Computed values

formula; symmetry; case; functional; remark; result; experimental value
K3Na3As2PH3; R3; -; mTASK; -; CBM effective mass 0.59 m_0; -
Ir2Al8Ge; C2/m; tin dopant on an aluminum site (SnAl) (15-fold site), 6.25% Sn; DFT-r2SCAN; -; "cell length a 6.972 Å; cell length b 14.48 Å; c 4.727 Å; mean dopant-site bond length (CN = 15) 3.082 Å; relative variation of the volume per atom 2.367 %"; -
In2Ga2P3As; Amm2; aluminum dopant on an indium site (AlIn), 1 in 8; r2SCAN+rVV10; -; "theoretical widest band gap in the vicinity of the Fermi level 1.192 eV; theoretical E_gap (HOMO-LUMO) 1.192 eV"; -
La2Zn3Al6; P-62m; -; mBEEF; -; density of electronic states g(E) within roughly 0.4 eV on either side of the Fermi level 0.286 states/eV per atom; -
MgHg4STe4; I-4m2; (100) surface, 6.8 Å film; DFT-HSE06; -; conduction band minimum below the vacuum level 4.16 eV; -
hexagonal YH3O3; P63/m; (10-10) facet, 10.8 Å film; SCAN; -; conduction band minimum below the vacuum level 1.53 eV; -
delafossite LaCuO2; R-3m; europium dopant on a lanthanum site (EuLa), 12.5% Eu; HISS; doubtful; theoretical widest band gap in the vicinity of the Fermi level 3.622 eV; -
Hf2ZrN; Pnna; neutral interstitial zirconium (Zr_i), 32-atom cell; DFT-HSE06; -; density of electronic states g(E) within roughly 0.4 eV on either side of the Fermi level 0.404 states/eV per atom; -
Sn2SSe2Te; C2/m; chlorine dopant on a tellurium site (ClTe), 1 in 4; SG4; -; substitutional energy -1.18 eV; -
Ag2CdSnS4; Pmn21; -; PET-OMAD-S (machine-learned potential); -; ΔHf -0.35 eV atom⁻¹; Ag2CdSnS4 (phase not stated): formation enthalpy -383.3 kJ/mol (298 K)
Nb2WSi3C6; P3m1; As substituting for C (site 1 of 6), 1 in 24; PET-OMAD-S (machine-learned potential); -; substitutional energy 1.81 eV; -
La3Ag2Ga4; C2/m; (010) facet, 9.2 Å film; DFT-PBEsol; -; work function 3.46 eV; -
Pb2Sn2S3Se; P4mm; neutral selenium on the sulfur site (SeS) (site 1 of 3), 32-atom cell; MGGAC; -; theoretical E_gap (HOMO-LUMO) 0.216 eV; -
AgCu6; Immm; (010) facet, 7.0 Å film; EAM (force field); -; surface energy 1.28 J m-2; -
CaRh2GaGe; I4mm; neutral rhodium vacancy (VRh), 25-atom cell, from the pure elements; DFT-HSE06; doubtful: it includes the strain energy of another functional's geometry; formation energy E_f 2.47 eV; -
Sn2Si3C2Ge3; I-4m2; (100) facet, 7.5 Å film; vdW-DF3-opt1; -; density of electronic states g(E) within roughly 0.2 eV on either side of the Fermi level 0.296 states/eV per atom; -
BaAg2SnS2Se2; C2; (100) facet, 4.1 Å film; DFT-PBEsol; -; valence band maximum below the vacuum level 5.69 eV; -
SrMg5Se5S; Cm; -; SCAN+rVV10; -; CBM effective mass 0.40 m_0; -
RhAg3Zn4; P4/mmm; -; PET-MAD-S 1.6 (machine-learned potential); without LO-TO splitting; maximum zone-center phonon frequency (no LO-TO splitting) 201 cm⁻¹; -
La2Cu4GeP3; P-4m2; -; vdW-DF3-opt2; -; density of electronic states g(E) within roughly 0.4 eV on either side of the Fermi level 0.184 states/eV per atom; -
WPd3Au; Cm; -; DFT-r2SCAN; -; "power reflection coefficient at 589 nm 61.65 %; n(589 nm) 5.101; k at 589 nm 3.998; n(193 nm) 1.128; k at 193 nm 1.821"; -
La2Sc2Ge2N; I4/mmm; neutral germanium on the scandium site (GeSc), 35-atom cell, from the pure elements; DFT-HSE06; doubtful: it includes the strain energy of another functional's geometry; formation energy E_f 3.37 eV; -
kesterite Cu2ZnSnSe4; I-4; molybdenum dopant on a copper site (MoCu) (site 1 of 2), 1 in 8; DFT-r2SCAN; -; "cell length a 5.740 Å; c 11.49 Å; mean dopant-site bond length (CN = 4) 2.429 Å; relative variation of the volume per atom 2.313 %"; -
AuCNS; C2/c; -; DFT-r2SCAN; -; cell volume per atom 19.5 Å³ per atom; -